Rb2Mg2S3 (space group C2/m); phonons at Γ and the response to a field (r2SCAN); total (electronic + ionic) dielectric constant passed to AMSET: 9.0; effective polar phonon energy: 23 meV
monoclinic TiGe₂O₆ (space group C2/c); phonons at Γ and the response to a field (r2SCAN); total (electronic + ionic) dielectric constant passed to AMSET: 10.6; effective polar phonon energy: 73 meV
Na2ZnPtO4 (space group P2/m); phonons at Γ and the response to a field (r2SCAN); total (electronic + ionic) dielectric constant passed to AMSET: 9.8; effective polar phonon energy: 50 meV
Zn₂SiO₄ phase III; phonons at Γ and the response to a field (r2SCAN); total (electronic + ionic) dielectric constant passed to AMSET: 6.5; effective polar phonon energy: 61 meV